First-principles data

C12H8CuI2N2O4 in No. 14 by r2SCAN+rVV10 -> computed E_g 1.77 eV
Gd2Ba3O5Br2 in No. 139 by HSE06 -> computed E_g 4.85 eV
AlInO3 in No. 194 by HSE06 -> computed E_g 4.06 eV
TlKF2 in No. 11 by r2SCAN -> computed E_g 3.42 eV
SnSr3H2 in No. 63 by HSE06 -> computed E_g 0.56 eV
Cs2NpO4 (dicesium neptunate) in No. 139 by HSE06 -> computed E_g 3.33 eV
SnGa5Sr3Ba2 in No. 187 by r2SCAN -> computed E_g 0.00 eV
NbRb5O4F2 in No. 38 by r2SCAN -> computed E_g 4.25 eV